DFT results

At the r2SCAN meta-GGA level, Y₂Pd₄In₃ (space group Cmce, orthorhombic) shows an absorptive part of the interband relative permittivity at 0.5 eV of 86, an absorptive part of the interband relative permittivity at 0.75 eV of 54, an absorptive part of the interband relative permittivity at 1 eV of 32, an absorptive part of the interband relative permittivity at 1.25 eV of 27, an absorptive part of the interband relative permittivity at 1.5 eV of 19 and an absorptive part of the interband relative permittivity at 2 eV of 13.
At the r2SCAN meta-GGA level, YCo₂AlC (space group Cmcm, orthorhombic) shows an absorptive part of the interband relative permittivity at 0.5 eV of 46, an absorptive part of the interband relative permittivity at 0.75 eV of 32, an absorptive part of the interband relative permittivity at 1 eV of 26, an absorptive part of the interband relative permittivity at 1.25 eV of 23, an absorptive part of the interband relative permittivity at 1.5 eV of 20 and an absorptive part of the interband relative permittivity at 2 eV of 19.
According to r2SCAN meta-GGA, ScZrNiCu (space group Amm2) has an absorptive part of the interband relative permittivity at 3 eV of 13 and an absorptive part of the interband relative permittivity at 5 eV of 7.5.
According to r2SCAN meta-GGA, Hf₃TiN (space group C2/m, monoclinic) has an absorptive part of the interband relative permittivity at 0.5 eV of 41, an absorptive part of the interband relative permittivity at 0.75 eV of 29, an absorptive part of the interband relative permittivity at 1 eV of 31, an absorptive part of the interband relative permittivity at 1.25 eV of 26, an absorptive part of the interband relative permittivity at 1.5 eV of 18 and an absorptive part of the interband relative permittivity at 2 eV of 20.
At the r2SCAN meta-GGA level, Sr2Au3ZnIn4 (space group P-4m2) shows an absorptive part of the interband relative permittivity at 3 eV of 7.5 and an absorptive part of the interband relative permittivity at 5 eV of 4.8.
At the r2SCAN meta-GGA level, ZrIrIn (space group Pnma, orthorhombic) shows an absorptive part of the interband relative permittivity at 0.5 eV of 56, an absorptive part of the interband relative permittivity at 0.75 eV of 46, an absorptive part of the interband relative permittivity at 1 eV of 41, an absorptive part of the interband relative permittivity at 1.25 eV of 29, an absorptive part of the interband relative permittivity at 1.5 eV of 23 and an absorptive part of the interband relative permittivity at 2 eV of 19.
At the r2SCAN meta-GGA level, CaCu3Se3 (space group R-3) shows an absorptive part of the interband relative permittivity at 0.5 eV of 25, an absorptive part of the interband relative permittivity at 0.75 eV of 9.1, an absorptive part of the interband relative permittivity at 1 eV of 4.2, an absorptive part of the interband relative permittivity at 1.25 eV of 1.2, an absorptive part of the interband relative permittivity at 1.5 eV of 0.20 and an absorptive part of the interband relative permittivity at 2 eV of 1.1.
According to r2SCAN meta-GGA, MgZr2TiC (space group P4/mmm) has an absorptive part of the interband relative permittivity at 0.5 eV of 50, an absorptive part of the interband relative permittivity at 0.75 eV of 20, an absorptive part of the interband relative permittivity at 1 eV of 24, an absorptive part of the interband relative permittivity at 1.25 eV of 22, an absorptive part of the interband relative permittivity at 1.5 eV of 22 and an absorptive part of the interband relative permittivity at 2 eV of 18.
At the r2SCAN meta-GGA level, SrMg2Ge2 (space group I4/mmm) shows an absorptive part of the interband relative permittivity at 0.5 eV of 12, an absorptive part of the interband relative permittivity at 0.75 eV of 7.3, an absorptive part of the interband relative permittivity at 1 eV of 7.6, an absorptive part of the interband relative permittivity at 1.25 eV of 8.5, an absorptive part of the interband relative permittivity at 1.5 eV of 16 and an absorptive part of the interband relative permittivity at 2 eV of 17.
At the r2SCAN meta-GGA level, Sc₃MoC₃ (space group Cmcm, orthorhombic) shows an absorptive part of the interband relative permittivity at 0.5 eV of 20, an absorptive part of the interband relative permittivity at 0.75 eV of 16, an absorptive part of the interband relative permittivity at 1 eV of 16, an absorptive part of the interband relative permittivity at 1.25 eV of 17, an absorptive part of the interband relative permittivity at 1.5 eV of 15 and an absorptive part of the interband relative permittivity at 2 eV of 13.
According to r2SCAN meta-GGA, Nb₄GaC₂As (space group P6̄m2, hexagonal) has an absorptive part of the interband relative permittivity at 0.5 eV of 61, an absorptive part of the interband relative permittivity at 0.75 eV of 50, an absorptive part of the interband relative permittivity at 1 eV of 34, an absorptive part of the interband relative permittivity at 1.25 eV of 23, an absorptive part of the interband relative permittivity at 1.5 eV of 21 and an absorptive part of the interband relative permittivity at 2 eV of 20.
At the r2SCAN meta-GGA level, BaMg₂InSn (space group P4/nmm, tetragonal) shows an absorptive part of the interband relative permittivity at 3 eV of 18 and an absorptive part of the interband relative permittivity at 5 eV of 4.0.
At the r2SCAN meta-GGA level, Zr4InAsN2 (space group P-6m2) shows an absorptive part of the interband relative permittivity at 0.5 eV of 52, an absorptive part of the interband relative permittivity at 0.75 eV of 41, an absorptive part of the interband relative permittivity at 1 eV of 34, an absorptive part of the interband relative permittivity at 1.25 eV of 28, an absorptive part of the interband relative permittivity at 1.5 eV of 24 and an absorptive part of the interband relative permittivity at 2 eV of 21.
According to r2SCAN meta-GGA, Zr₃NiRhAuZn₃ (space group P6̄, hexagonal) has an absorptive part of the interband relative permittivity at 0.5 eV of 103, an absorptive part of the interband relative permittivity at 0.75 eV of 36, an absorptive part of the interband relative permittivity at 1 eV of 26, an absorptive part of the interband relative permittivity at 1.25 eV of 22, an absorptive part of the interband relative permittivity at 1.5 eV of 21 and an absorptive part of the interband relative permittivity at 2 eV of 27.
At the r2SCAN meta-GGA level, Zn₂Ga₇Al₂ (space group C2/m, monoclinic) shows an absorptive part of the interband relative permittivity at 0.5 eV of 197, an absorptive part of the interband relative permittivity at 0.75 eV of 144, an absorptive part of the interband relative permittivity at 1 eV of 109, an absorptive part of the interband relative permittivity at 1.25 eV of 76, an absorptive part of the interband relative permittivity at 1.5 eV of 57 and an absorptive part of the interband relative permittivity at 2 eV of 28.
At the r2SCAN meta-GGA level, Fe₂AlGe (space group P4/mmm, tetragonal) shows an absorptive part of the interband relative permittivity at 0.5 eV of 26, an absorptive part of the interband relative permittivity at 0.75 eV of 23, an absorptive part of the interband relative permittivity at 1 eV of 21, an absorptive part of the interband relative permittivity at 1.25 eV of 20, an absorptive part of the interband relative permittivity at 1.5 eV of 21 and an absorptive part of the interband relative permittivity at 2 eV of 16.
According to r2SCAN+U, Ba₂MnScO₆ (space group Fm3̄m, cubic) has an absorptive part of the interband relative permittivity at 3 eV of 1.6 and an absorptive part of the interband relative permittivity at 5 eV of 2.5.
At the r2SCAN meta-GGA level, BaPd₂GeSb (space group P4/nmm, tetragonal) shows an absorptive part of the interband relative permittivity at 0.5 eV of 65, an absorptive part of the interband relative permittivity at 0.75 eV of 38, an absorptive part of the interband relative permittivity at 1 eV of 26, an absorptive part of the interband relative permittivity at 1.25 eV of 20, an absorptive part of the interband relative permittivity at 1.5 eV of 14 and an absorptive part of the interband relative permittivity at 2 eV of 7.9.
According to r2SCAN meta-GGA, Sr₃Rh₄Ge₄ (space group I4̄3m, cubic) has an absorptive part of the interband relative permittivity at 3 eV of 8.2 and an absorptive part of the interband relative permittivity at 5 eV of 6.0.
At the r2SCAN meta-GGA level, ZrCr₂ (space group Cmcm, orthorhombic) shows an absorptive part of the interband relative permittivity at 0.5 eV of 89, an absorptive part of the interband relative permittivity at 0.75 eV of 63, an absorptive part of the interband relative permittivity at 1 eV of 45, an absorptive part of the interband relative permittivity at 1.25 eV of 35, an absorptive part of the interband relative permittivity at 1.5 eV of 29 and an absorptive part of the interband relative permittivity at 2 eV of 25.
According to r2SCAN meta-GGA, SrNiPN (space group P4/nmm) has an absorptive part of the interband relative permittivity at 0.5 eV of 15, an absorptive part of the interband relative permittivity at 0.75 eV of 5.5, an absorptive part of the interband relative permittivity at 1 eV of 2.6, an absorptive part of the interband relative permittivity at 1.25 eV of 1.4, an absorptive part of the interband relative permittivity at 1.5 eV of 0.92 and an absorptive part of the interband relative permittivity at 2 eV of 1.9.
According to r2SCAN meta-GGA, LaY₂Ag₆ (space group P6/mmm, hexagonal) has an absorptive part of the interband relative permittivity at 0.5 eV of 70, an absorptive part of the interband relative permittivity at 0.75 eV of 43, an absorptive part of the interband relative permittivity at 1 eV of 40, an absorptive part of the interband relative permittivity at 1.25 eV of 28, an absorptive part of the interband relative permittivity at 1.5 eV of 23 and an absorptive part of the interband relative permittivity at 2 eV of 8.8.
According to r2SCAN meta-GGA, BaNiRhP₂ (space group I4̄m2, tetragonal) has an absorptive part of the interband relative permittivity at 0.5 eV of 46, an absorptive part of the interband relative permittivity at 0.75 eV of 22, an absorptive part of the interband relative permittivity at 1 eV of 17, an absorptive part of the interband relative permittivity at 1.25 eV of 13, an absorptive part of the interband relative permittivity at 1.5 eV of 6.6 and an absorptive part of the interband relative permittivity at 2 eV of 6.2.
According to r2SCAN meta-GGA, HfZr3Se6 (space group C2/m) has an absorptive part of the interband relative permittivity at 0.5 eV of 5.1, an absorptive part of the interband relative permittivity at 0.75 eV of 9.1, an absorptive part of the interband relative permittivity at 1 eV of 28, an absorptive part of the interband relative permittivity at 1.25 eV of 18, an absorptive part of the interband relative permittivity at 1.5 eV of 7.9 and an absorptive part of the interband relative permittivity at 2 eV of 4.5.
At the r2SCAN meta-GGA level, Er2Rh3Ge (space group R-3m) shows an absorptive part of the interband relative permittivity at 3 eV of 13 and an absorptive part of the interband relative permittivity at 5 eV of 8.8.
At the r2SCAN meta-GGA level, SrPd₄AlSn₂ (space group R3̄m, rhombohedral) shows an absorptive part of the interband relative permittivity at 0.5 eV of 38, an absorptive part of the interband relative permittivity at 0.75 eV of 17, an absorptive part of the interband relative permittivity at 1 eV of 16, an absorptive part of the interband relative permittivity at 1.25 eV of 16, an absorptive part of the interband relative permittivity at 1.5 eV of 13 and an absorptive part of the interband relative permittivity at 2 eV of 11.
At the r2SCAN meta-GGA level, SrAuZn2Si (space group I4mm) shows an absorptive part of the interband relative permittivity at 0.5 eV of 25, an absorptive part of the interband relative permittivity at 0.75 eV of 8.0, an absorptive part of the interband relative permittivity at 1 eV of 5.9, an absorptive part of the interband relative permittivity at 1.25 eV of 7.5, an absorptive part of the interband relative permittivity at 1.5 eV of 9.9 and an absorptive part of the interband relative permittivity at 2 eV of 19.
At the r2SCAN meta-GGA level, Ba₂Au₄InSn₃ (space group P4̄m2, tetragonal) shows an absorptive part of the interband relative permittivity at 3 eV of 9.9 and an absorptive part of the interband relative permittivity at 5 eV of 6.3.
According to r2SCAN meta-GGA, ZrNi₆Zn₅ (space group P2/m, monoclinic) has an absorptive part of the interband relative permittivity at 0.5 eV of 69, an absorptive part of the interband relative permittivity at 0.75 eV of 45, an absorptive part of the interband relative permittivity at 1 eV of 35, an absorptive part of the interband relative permittivity at 1.25 eV of 29, an absorptive part of the interband relative permittivity at 1.5 eV of 27 and an absorptive part of the interband relative permittivity at 2 eV of 21.
At the r2SCAN+rVV10 level, Tl4PoSe5 (space group I4/m) shows an absorptive part of the interband relative permittivity at 3 eV of 12 and an absorptive part of the interband relative permittivity at 5 eV of 6.0.
According to r2SCAN meta-GGA, LaSn5 (space group Immm) has an absorptive part of the interband relative permittivity at 3 eV of 16 and an absorptive part of the interband relative permittivity at 5 eV of 5.8.
At the r2SCAN meta-GGA level, Hf₂PdAl₂ (space group P4/mbm, tetragonal) shows an absorptive part of the interband relative permittivity at 0.5 eV of 38, an absorptive part of the interband relative permittivity at 0.75 eV of 25, an absorptive part of the interband relative permittivity at 1 eV of 23, an absorptive part of the interband relative permittivity at 1.25 eV of 22, an absorptive part of the interband relative permittivity at 1.5 eV of 26 and an absorptive part of the interband relative permittivity at 2 eV of 24.